First-principles data

Calculations on C₁₄H₃₂CaN₁₀O₁₆ (space group P1̄, #2) with r2SCAN+rVV10 yield a distance between the nearest oxygen and hydrogen atoms of 0.97 Å, a distance between the nearest nitrogen and hydrogen atoms of 1.02 Å, a distance between the nearest carbon and hydrogen atoms of 1.08 Å, a distance between the nearest carbon and oxygen atoms of 1.23 Å, a distance between the nearest oxygen and nitrogen atoms of 1.28 Å and a distance between the nearest carbon and nitrogen atoms of 1.32 Å.

With r2SCAN+rVV10, we obtain for C₁₆H₁₂Br₂CuN₄ (space group P1̄, #2) a distance between the nearest carbon and hydrogen atoms of 1.08 Å, a distance between the nearest carbon and nitrogen atoms of 1.32 Å, a dNN(C–C) of 1.37 Å, a distance between the nearest copper and nitrogen atoms of 1.95 Å and a distance between the nearest copper and bromine atoms of 2.39 Å.

With r2SCAN+rVV10, we obtain for BeSnSb2 (space group I-42d) a distance between the nearest beryllium and antimony atoms of 2.46 Å and a distance between the nearest tin and antimony atoms of 2.82 Å.

With r2SCAN+rVV10, we obtain for Cl₆CsHTc (space group Cm, #8) a distance between the nearest hydrogen and chlorine atoms of 1.42 Å, a distance between the nearest technetium and chlorine atoms of 2.34 Å and a distance between the nearest cesium and chlorine atoms of 3.52 Å.